Calculated properties

We ran r2SCAN+rVV10 on the reaction N2H4 → NHNH2* + H* (dissociative adsorption) on bare rutile TiO2(110) (1.15 nm² cell) (remark: sensitive to the slab's thickness) and found that its length of the newly formed H-O bond in the product is 0.97 Å and its length of the newly formed N-Ti bond in the product is 2.00 Å.